transition-state theory on optB88-vdW//r2SCAN+rVV10 predicts that the reaction N-H* + Ru(cymene)(chd) → N-Ru(cymene)(chd·H)* (Ru(cymene)(chd) = (1,3-cyclohexadiene)(p-cymene)ruthenium) at a full inhibitor layer of acetylacetone (enol) (bound by Hacac + NH2* → C5H7O2* + NH3; 3.4 per nm²), less one molecule per cell, on a-Si₃N₄ surface bearing 4.3 NH₂ groups and 4.3 NH groups per nm² (1.16 nm² supercell, gas pressure 10 Pa) (remark: not checked against measurements; a higher saddle may lie on the way; a spectator ligand has slipped on or left its metal; crowded by its periodic images; from a constrained structure, not a true saddle; its edge-sharing tetrahedra may be unusually reactive; one patch of a glass that a learned potential made; the slab has a lower form; with estimated vibrations) has a log k (base 10, k in s⁻¹) for the surface reaction from the adsorbed state at 250 °C of -30.7.
HSE06 ΔSCF on r2SCAN+rVV10 geometries gives a surface O atom (bonded to H and Si; accepting an H bond from O, donating an H bond to O; 3.8 Å below the surface's top heavy atom) of amorphous SiO2 with 2.1 OSiMe3 and 2.1 OH per nm² (remark: its lab check passed, but had no case like this; one small patch, and a learned potential made the glass; the surface is metastable, as it has a lower form) an O 1s XPS binding energy on the vacuum scale with single-line experimental calibration of 538.10 eV and an O 1s binding energy shift relative to the substrate peak of 0.56 eV.
DFT-PBEsol gives a Ge_In center in bixbyite indium sesquioxide (Ia3̄, No. 206) (In site with S₆ symmetry, charge state +1) a shortest Ge–O distance around Ge (×6) of 1.97 Å and a Ge–O bond-stretching stiffness for each of the 6 O atoms closest to Ge of 3.4 eV/Å².
rev-vdW-DF2 on r2SCAN+rVV10 geometries gives one W atom on free-standing monolayer 1T-PtS2 with one S vacancy in the upper face (remark: not checked against measurements; assumes that the spin changes freely; a lower state that displaces an atom of the sheet isn't counted) a penetration barrier through the sheet from the most stable site of 3.70 eV.
rev-vdW-DF2 gives Cl on Se's site in free-standing monolayer GaSe (remark: a lower bound, as the guest's own compounds aren't counted; not checked against measurements) a neutral-state formation energy, Ga-rich, relative to Cl₂ gas for Cl of -0.37 eV and a neutral-state formation energy, Se-rich, relative to Cl₂ gas for Cl of 0.68 eV.
HISS predicts that N on O's site in amorphous InGaZnO4 (at an O site originally bonded to Ga at 1.89 Å, Ga at 1.89 Å, In at 2.20 Å) (remark: a learned potential made the glass; not checked against measurements, and a related check on crystals missed; one site in one model) has an energy change on filling the oxygen vacancy from ½N₂ (charge 0 before and -1 after, Fermi level at the conduction band edge, negative if favourable) of -0.70 eV and an energy change on filling the oxygen vacancy from ½N₂ (charge +2 before and -1 after, Fermi level at the conduction band edge, negative if favourable) of -0.62 eV.
ωB97X-D3(BJ) predicts that the gas-phase formation of SiHI₂NHNH₂ and H₂ from SiH₂I₂ and N₂H₄ by protonolysis has a Si–H bond distance (reacting bond, first reactant) of 1.48 Å, a Mayer bond order of the reacting Si-H bond in the first reactant of 0.94, a q(Si) (Hirshfeld, reactant 1) of 0.24 e, a reacting H-N bond distance in reactant 2 of 1.02 Å and a Mayer's bond order for the reacting hydrogen-nitrogen bond in the second-listed reactant of 0.99.
ωB97X-D3(BJ) predicts that gaseous P(SH)2⁻ (singlet, anion of: bis(sulfanyl)phosphorus) has a ZPE correction of 0.535 eV, a lowest normal-mode frequency (harmonic) of 193 1/cm and a highest harmonic frequency ω_max of 2643 1/cm.